| Formula | Symmetry | Case | Method | Remark | Result |
|---|---|---|---|---|---|
| BaCaS2 | P63/mmc | (11-20) surface, 4.2 Å film | HISS | - | calculated bandgap energy 3.52 eV |
| Pt$_{2}$PdNi$_{4}$ | R3m | (11$\bar{2}$0)-oriented surface, d$_{slab}$ = 5.3 Å | EAM (force field) | - | surface energy γ 2.09 J m⁻² |
| Cs$_{2}$GeSe$_{4}$ | P$\bar{1}$ | - | HSE06 | - | calculated largest energy gap near the Fermi level 2.636 eV; calculated energy gap between occupied and unoccupied states 2.636 eV |
| CdIn4Sn4 | Cm | - | OFR2 | - | calculated bandgap energy 0.00 eV |
| SrCa$_{2}$ZnN | Pmmm | Ba substituting for Sr ($\mathrm{Ba_{Sr}}$), 1 in every 6 substituted | HSE06 | - | DOS within ~0.4 eV of E$_{F}$ 0.547 states/eV per atom |
| RbAlS$_{2}$ | Ama2 | - | HSE06 | - | unit cell dimension a 5.817 Å; unit cell dimension b 12.44 Å; unit cell dimension c 7.188 Å |
| BaCuAlSi$_{2}$ | I$\bar{4}$m2 | - | r2SCAN | - | unit cell dimension a 4.391 Å; unit cell dimension c 10.30 Å; crystal density 4.752 g/cm^3; mean distance to the closest neighbouring atom 2.699 Å; shortest interatomic distance d$_{min}$ 2.512 Å |
| CrPd8 | I4/mmm | (100) surface, 12.3 Å film | PBEsol | not the ground state | surface energy γ 2.06 J m⁻² |
| Ca$_{4}$Ga$_{2}$Al | R$\bar{3}$m | (0001)-oriented surface, d$_{slab}$ = 16.7 Å | WC | - | vacuum work function 1.39 eV |
| Nb$_{3}$IrPt$_{2}$ | P4/mmm | - | PBEsol | without LO-TO splitting | highest Γ-point phonon frequency 231 cm^-1 |
| AgHg2InTe4 | I-42m | Al substituting for Hg, 1 in 8 | HSE06 | doubtful | substitution energy E$_{sub}$ 0.21 eV |
| W2SSe2Te | P3m1 | neutral Se vacancy (site 1 of 2), 24-atom cell, from the pure elements | LDA | doubtful: it includes the strain energy of another functional's geometry | formation energy E$_{f}$ 3.30 eV |
| rocksalt SnTe | - | Rh substituting for Sn ($\mathrm{Rh_{Sn}}$), 1 in every 16 substituted | PBEsol | - | max. atomic spin moment m$_{s}$ 0.323 μB |
| Cs$_{3}$As$_{2}$Cl$_{9}$ | P$\bar{3}$m1 | Rb substituting for Cs ($\mathrm{Rb_{Cs}}$) (site 2 of 2), 1 in every 6 substituted | SevenNet-0 (machine-learned potential) | - | substitution energy E$_{sub}$ 0.18 eV |
| Zn$_{2}$Mo$_{3}$O$_{8}$ | P6$_{3}$mc | W substituting for Mo ($\mathrm{W_{Mo}}$), 1 in every 6 substituted | r2SCAN | doubtful: it includes the strain energy of another functional's geometry | substitution energy E$_{sub}$ 0.02 eV |
| BaRh$_{2}$GaAs | I4mm | Al substituting for Ga ($\mathrm{Al_{Ga}}$), 1 in every 5 substituted | MS0 | doubtful: it includes the strain energy of another functional's geometry | substitution energy E$_{sub}$ 0.03 eV |